Calculated properties

Compound  Symmetry  Case  Method  Result
Sr2SnO4  P42/ncm, #138  point defect Au_Sn, 1 in 4  HSE06  maximum local spin moment 0.399 Bohr magnetons
monoclinic La2CoMnO6(010) surface  -  5.4 Å film  HSE06  E_vac − E_VBM 6.41 eV
chalcopyrite-type CuPN2  -  point defect Mo_P, 10% Mo  HLE17  total spin moment per cell 1.009 Bohr magnetons
Ti2O3  Pbcn, #60  -  SCAN+rVV10  electronic density of states near the Fermi level (within about 0.4 eV) 0.515 states/eV per atom